Computed values

Compound  Space group  System  Functional  Remark  Result
an extra Pb atom in amorphous SiO2  -  charge 0, mean over cells' lowest sites  r2SCAN  not checked against measurements; a learned potential made the glass  solution energy (against bulk Pb) 2.42 eV; solution energy (against a free Pb atom) -0.39 eV
iridium (Ir)  #225  substitutional sodium  RPBE on r2SCAN geometries  not checked against measurements  solution energy (against bulk Na) 1.63 eV
hydrogenated amorphous silicon carbonitride (SiCN:H) with 21% H (modelled as Si46N32C26H28)  -  one N2 molecule, at one cell's lowest site, centred 1.79 Å from the nearest atom of the undisturbed glass, closest contact N to H 2.41 Å  PBE0-D3(BJ) on r2SCAN+rVV10 geometries  not checked against measurements; the glass is a bond-switching model; bonds of the glass change; for the intact gas, which may also react with the glass; counted from a lower form of the glass  solution energy (from the free gas, negative if bound) -0.25 eV
ruthenium aluminide (RuAl)  #221  aluminum-site molybdenum  RPBE on r2SCAN geometries  not checked against measurements  solution energy (against bulk Mo and bulk Al) 0.62 eV
titanium mononitride (TiN)  #225  nitrogen-site platinum, chemical-potential range limited by precipitation of the pure elements or by vacancies forming spontaneously, without other compounds as competing phases  RPBE on r2SCAN geometries  not checked against measurements  solution energy (Ti-rich, Pt from bulk Pt) 4.01 eV; solution energy (N-rich, Pt from bulk Pt) 5.78 eV
Ti2N  P42/mnm  interstitial H, most stable site, H next to 4 Ti, H taken from H2 gas  r2SCAN+rVV10 on rescaled r2SCAN geometries  not checked against measurements  solution energy (without zero-point energy) -0.52 eV; solution energy (with zero-point energy from r2SCAN) -0.46 eV
additional copper atom in the amorphous HfO2 matrix  -  q = -1, midgap Fermi level, mean over the most stable site in each supercell  r2SCAN  not checked against measurements; a learned potential made the glass; charge or spin leaves the guest in some cells; the glass settled further in some cells  solution energy (against bulk Cu) 3.28 eV; solution energy (against a free Cu atom) -0.62 eV
additional rhodium atom in the amorphous HfSiO4 matrix  -  q = +1, midgap Fermi level, mean over the most stable site in each supercell  PBEsol on r2SCAN geometries  not checked against measurements; a learned potential made the glass  solution energy (against bulk Rh) 3.33 eV; solution energy (against a free Rh atom) -3.35 eV
scandium trialuminide (Al3Sc)  #221  aluminum-site niobium, chemical-potential range limited by precipitation of the pure elements or by vacancies forming spontaneously, without other compounds as competing phases  RPBE on r2SCAN geometries  not checked against measurements  solution energy (Al-rich, Nb from bulk Nb) 0.88 eV; solution energy (Sc-rich, Nb from bulk Nb) 0.30 eV
titanium monocarbide (TiC)  #225  interstitial hydrogen, most favorable position, H 1-fold coordinated by C, with respect to H in gaseous H2  r2SCAN+rVV10 on rescaled r2SCAN geometries  not checked against measurements  solution energy (without zero-point energy) 0.92 eV; solution energy (with zero-point energy from r2SCAN) 1.09 eV
nickel monoaluminide (NiAl)  #221  aluminum-site germanium, chemical-potential range limited by precipitation of the pure elements or by vacancies forming spontaneously, without other compounds as competing phases  r2SCAN  not checked against measurements  solution energy (Ni-rich, Ge from bulk Ge) -0.17 eV; solution energy (Al-rich, Ge from bulk Ge) 0.88 eV
amorphous SiBCN with 8% H (modelled as Si28B24N54C8H10)  -  one CH4 molecule, at one cell's lowest site, centred 2.42 Å from the nearest atom of the undisturbed glass, closest contact H to H 2.20 Å  r2SCAN on r2SCAN+rVV10 geometries  not checked against measurements; the glass is a bond-switching model; for the intact gas, which may also react with the glass  solution energy (from the free gas, negative if bound) -0.10 eV